r2SCAN ΔSCF on r2SCAN+rVV10 geometries gives a Ti atom (bonded to 4 Cl, and to O of the surface) of intact adsorbed TiCl4 on hydroxylated (001) surface of anatase TiO2 with 4.7 terminal OH groups per nm² (coverage 0.78 per nm²) (remark: its lab check passed, but had no case like this; the real surface's full reconstruction is left out; a bond of the surface opens; less sure, as electrons probably drifted into a level that the hole pulls down; less sure for a transition metal in a compound) a core-level Ti 2p3/2 binding-energy shift (relative to the substrate's own line) of 0.12 eV and a final-state (screening) part of the Ti 2p3/2 shift (relative to the substrate's own line) of 0.22 eV.
r2SCAN on HSE06 geometries gives C on B's site next to a vacancy of N in h-BN in P63/mmc (at the measured lattice, charge -1, spin 1/2, about C1 symmetry, nucleus: C with 2 B at 1.55 to 1.71 Å and 1 N at 1.60 Å, part of the defect and with the most spin) (remark: this charge is never the stable one) a net spin on the atom (in its Voronoi cell) of 0.624 electrons.
RPBE//rev-vdW-DF2 gives the reaction Ti(CH3CH(CH2)O)* → Ti* + CH3CH(CH2)O* on Si/Ti-terminated Ti5Si3(0001) (remark: the barrier may be too low, as DFT didn't follow the whole path) an activation barrier from the adsorbed reactant of 1.26 eV.
RPBE on rescaled rev-vdW-DF2 geometries predicts that a single Nb_Ti substitution 2.2 Å below the (100) surface of TiN (remark: the same calculation in rev-vdW-DF2 missed its lab check on pure metals; run without spin, though it may be magnetic; reference state: run without spin, though it may be magnetic) has a segregation energy (from the like site 4.2 Å deep, negative if this site is favored) of -0.02 eV.
DFT (r2SCAN) gives an O atom (bonded to 1 In and 3 Zn; to 1 In and 2 Zn without the defect; 2.72 Å from the defect) at an O vacancy (charge 0; the missing O was bonded to 4 Zn; nearest metals Zn at 1.2 Å, Zn at 1.5 Å, Zn at 2.6 Å, Zn at 3.0 Å and Zn at 3.0 Å) in a-InZnO (In:Zn = 1:3) (remark: such values missed their lab check; a learned potential made the glass; it may ionize in a larger cell; includes a lasting rearrangement of the glass) a quadrupole coupling C_Q of ¹⁷O of 1.80 MHz and a field-gradient asymmetry η of 0.20.
r2SCAN on HSE06 geometries predicts that a Mg_Si center in zinc-blende SiC (3C polytype, charge 0, spin 1, about C3v symmetry) has a net spin on all the C atoms of 1.86 electrons, a net spin on all the Mg atoms of 0.10 electrons and a net spin on all the Si atoms of 0.04 electrons.
DFT (r2SCAN) predicts that an unsupported nanowire of diameter 1.83 nm with its axis along [110], made of Al1 Ru1 in No. 221 (84 atoms per repeat, as Al42Ru42) (remark: this method missed its lab check on elements' work functions; magnetic here, unlike the bulk, perhaps spuriously) has a work function of 4.34 eV.
DFT (r2SCAN) gives Mo migration by the vacancy mechanism in TaN in P-62m (on Ta's site, paired with a vacancy of Ta) a Bader charge of Mo (at the transition state) of 1.37 e, a magnetic moment of Mo (at the transition state) of 0 μB, a relaxation volume (at the transition state) of -2.0 Å³ and a shortest Mo-N distance (at the transition state) of 2.15 Å.
hybrid DFT (HSE06) predicts that the O_i–Si_Zr pair in monoclinic ZrO2 in No. 14 (charge -1, spin 1/2, about C1 symmetry, nucleus: O with 4 Zr at 2.15 to 2.26 Å and 1 O at 2.37 Å, 3.95 Å from the atom with the most spin) (remark: this charge is never the stable one) has a net p spin on the atom (in its PAW sphere) of 0.012 electrons.
rev-vdW-DF2 predicts that Ir(CH2CHCHCH)Cp adsorbed on Ir(100) (remark: this method missed its lab check) has a formation energy (against Ir(s), CH4(g) and H2(g)) of 6.79 eV.
ωB97M-V/SMD//B3LYP-D4 predicts that the aqueous cleavage of the Si-Si bond of SiF3-SiH2CH3 (a cluster model of carbon-doped silicon) by F⁻ (3 further explicit waters, etchant at 1 mol/L, associative path) (remark: this method missed its lab check; no saddle was found, so a constrained structure stands in for it) has a Gibbs energy of the first transition state relative to the separated reactants (Si-F forms, 25 °C) of 30.3 kJ/mol.
PBEsol on r2SCAN+rVV10 geometries gives a wurtzite AlN(0001) thin-film capacitor with its top and bottom Pt(111) electrodes shorted together (8 cation planes thick, fcc Pt strained to fit the film, abrupt single-domain model, with 1 N added for each outermost cation at its top interface, polarized toward the top interface) (remark: the same calculation in HSE06 missed its lab check; an electrode reconstructed) an electron barrier (interface that the polarization points away from) of 2.93 eV, an electron barrier (interface that the polarization points toward) of 1.87 eV, a hole barrier (interface that the polarization points away from) of 1.26 eV and a hole barrier (interface that the polarization points toward) of 2.32 eV.
hybrid DFT (HSE06) gives the Zr_Al–Ca_Al pair in α-Al2O3 (charge -1, spin 1/2, about C3 symmetry) a net spin on all the Al atoms of 0.02 electrons, a net spin on all the Ca atoms of 0.05 electrons, a net spin on all the O atoms of 0.26 electrons and a net spin on all the Zr atoms of 0.67 electrons.
DFT (r2SCAN) predicts that the recoil ejection of MoS from the surface of initially adsorbate-free Mo(110) slab with S added at an areal density of 1.2 nm⁻² (kick along the outward normal to the group MoS as a whole with ligands that it shared with its neighbours, which has 10 Mo-Mo and 3 S-Mo bonds to the surface and whose Mo lies 1.66 Å below the highest atom, 0.84 nm² cell at 0 K) has a mean length of its Mo-Mo bonds to the surface (before the kick) of 2.89 Å, a mean length of its S-Mo bonds to the surface (before the kick) of 2.52 Å, a Mo-S bond length within the group (before the kick) of 2.75 Å, a total Bader charge of the group (before the kick) of -0.71 e, a Bader charge of the kicked Mo (before the kick) of 0.12 e and a mean Bader charge of the Mo bonded to it (before the kick) of 0.04 e.
DFT (r2SCAN) gives an In atom (bonded to 5 O at 2.03 to 2.49 Å) in amorphous In-Ga oxide (In:Ga = 1:1) (defect-free, quenched sample 7) (remark: such values missed their lab check, which had only other elements; a learned potential made the glass) a quadrupole coupling C_Q of ¹¹⁵In of 256 MHz and a field-gradient asymmetry η of 0.50.
BEEF-vdW on rev-vdW-DF2 geometries predicts that an ordered monolayer of the silanetriol C6H3F5O3Si (O-H* + R-Si(OH)3 → O-Si(OH)2R* + H2O, R = pentafluorophenyl) on α-quartz SiO2(0001) with a surface concentration of geminal silanols of 9.7 × 10¹⁴ cm⁻² (remark: not checked against measurements; the silanes aren't cross-linked; a small difference, which magnifies errors; at one density or more, includes a rearrangement of the surface) has a reaction energy per added molecule (on going from 2.44 to 3.25 per nm², negative if favourable) of 0.3 eV.